r2SCAN meta-GGA predicts that Cd replacing Mg (Cd_Mg) in In4CuMg in I4/mcm (1 out of 4) has a substitution energy of 0.27 eV.
vdW-DF-C09 predicts that Cl replacing N (Cl_N) (site 3 of 3) in Nb2Ti4CN5 in C2/m (1 out of 15) (remark: doubtful: it includes the strain energy of another functional's geometry) has a substitution energy of 3.98 eV.
r²SCAN+SOC gives Zr replacing Hf (Zr_Hf) in Ti4HfC2N3 in I4mm (1 out of 5) a substitution energy of 0.18 eV.
vdW-DF2 predicts that a substitutional iridium impurity at the bismuth site in trirutile-type MgBi2O6 (1 in every 8 substituted) (remark: doubtful: it includes the strain energy of another functional's geometry) has a substitution energy of -1.49 eV.